Within DFT (r2SCAN), an As dangling bond (backed by one As, one Ga and one In) with added OH near the interface of Al2O3 on As-terminated In0.5Ga0.5As(001) (1.3 Å into the In0.5Ga0.5As from interface 2, the lower As-terminated (001) face of In0.5Ga0.5As against Al2O3) (remark: one site in one model; one charge is only metastable; a lower structure may be missing; the passivant doesn't stay bonded at the defect; the defect moves or rebonds away from this site; its depth differs with its charge; the same calculation in HSE06 missed its lab check) is found to have a -1/-2 trap level above the In0.5Ga0.5As valence band edge of -0.44 eV.